Formula & Symmetry & Case & Functional & Result \\
\hline
(11$\bar{2}$0)-oriented Sr$_2$N surface & #166 & 9.5 Å film & DFT (LDA) & density of states within about 0.2 eV of the Fermi level 0.332 states/eV per atom \\
Cd5S3Se2 & Cm & - & HSE06@PBE & calculated widest gap near the Fermi level 1.436 eV; calculated gap between filled and empty levels 1.436 eV \\